Compound, Space group, Functional, Lowest optical-branch frequency at the BZ center (negative for an imaginary mode) [cm^-1]
MnAlB, "C2/m, monoclinic", HSE06 hybrid DFT, 273.4